{"formula": "Si0.5Ge0.5(100)-(2×1), with one H on each dimer atom", "case": "surface Si atom (bonded to H, Si and Ge, and to Br of the adsorbate; level with the adsorbate-free surface's top heavy atom) beside reacted Br2 (split into Br (on Ge) and Br (on Si)), coverage 0.82 per nm²", "xc": "r²SCAN ΔSCF on r²SCAN+rVV10 geometries", "remark": "its lab check passed, but had no case like this; one random arrangement of the alloy; other products may be lower", "Si 2p3/2 core ionization energy (relative to the vacuum level of the surface with no adsorbate, calibrated using one experimental peak) [eV]": 104.89, "Si 2p3/2 core-level shift with respect to the substrate line [eV]": 0.94, "ΔBE_initial(Si 2p3/2) vs. substrate peak [eV]": 0.56, "Si 2p3/2 XPS shift due to final-state effects, measured from the substrate's own peak [eV]": 0.38}